Simulation summary

Task: estimate the r2SCAN result for Y on Ti's site in Ti3SiC2 (space group P63/mmc) (the lowest of the inequivalent sites).
Answer: q$_{Bader}$(Y) 1.64 e, atomic magnetic moment of yttrium 0 Bohr magnetons, relaxation volume ΔV$_{rel}$ 12.4 Å^3, shortest Y-C interatomic distance 2.36 angstrom and shortest Y-Si interatomic distance 2.85 angstrom

Task: estimate the r2SCAN result for the Al$_{\mathrm{Zr}}$-Y$_{\mathrm{Zr}}$ complex in ordered Hf$_{0.5}$Zr$_{0.5}$O$_2$ (space group Pc, #7) (polar orthorhombic phase, Hf and Zr in alternate (001) planes, charge 0, atom: Y with 7 O at 2.19 to 2.37 Å, part of the defect).
Answer: ground-state Bader charge of Y 2.24 e